When Ag₂Sc₂TiS₆ in P3̄1m is calculated with r2SCAN shifted to the HSE06 gap, the n(0) is 3.15, the electronic dielectric constant is 9.92, the refractive index at a wavelength of 589 nm is 3.95, the Δn(λ → ∞) is 0.009, the optical anisotropy Δn (589 nm) is 0.540 and the direct absorption onset at α = 1 μm⁻¹ is 1.68 eV.
When Cu₃Ag₂Au₄ in C2/m is calculated with DFT-r2SCAN, the interband ε_2 averaged over 800–2500 nm is 16.
We ran DFT-r2SCAN on MnPtCu4 in C2/m and found that its magnetic moment is 0.00 μB per atom.
We ran r2SCAN+U on Pb2VO(PO4)2 in P21/c and found that its P 3p orbital occupancy per atom is 1.0, its P 3p-band center vs. VBM (occupied states) is -6.31 eV, its O 2p orbital occupancy per atom is 5.0 and its O 2p-band center vs. VBM (occupied states) is -4.02 eV.